When substitutional Ni on the Ru site at the (111) intrinsic stacking fault in ruthenium (Ru) (Fm-3m) is calculated with r2SCAN (remark: this method missed its lab check), the change in fault energy per 1% of sites, estimated for a dilute random solid solution is 17.0 mJ/m².
We ran r2SCAN on Ge_Cu at the ESF on the (111) plane in copper (Cu) (Fm-3m) (remark: this method missed its lab check) and found that its change in fault energy per 1% of sites, estimated for a dilute random solid solution is -10.0 mJ/m².
We ran r2SCAN (VASP) on Ge replacing Al at the coherent twin interface with (111) twin plane in aluminum (Al) (Fm-3m) (remark: this method missed its lab check) and found that its change in fault energy per 1% of sites, estimated for a dilute random solid solution is -2.1 mJ/m².
When P replacing Rh at the coherent twin interface with (111) twin plane in rhodium metal (Rh) (Fm-3m) is calculated with r2SCAN (remark: this method missed its lab check; a lower structure may be missing), the change in fault energy per 1% of sites, estimated for a dilute random solid solution is -5.9 mJ/m².